* GeSe<sub>2</sub> in the amorphous state, reaction Ge-Se + HBr → Ge-Br + H-Se of one molecule with one Ge-Se bond, single typical site: bond length 2.36 Å, Ge under attack with 4 Se neighbors, departing Se with 2 Ge neighbors and a bond angle of 102°: PBE0-D3(BJ) on r2SCAN+rVV10 geometries (remark: a learned potential made the glass) calculated supercell bandgap at the Γ point prior to insertion of the molecule 2.59 eV, calculated zone-center band gap of the supercell with the intact molecule next to the reaction site 2.40 eV, calculated Γ-point band gap of the cell at the transition state 2.01 eV, calculated HOMO–LUMO gap of the product cell at Γ 2.62 eV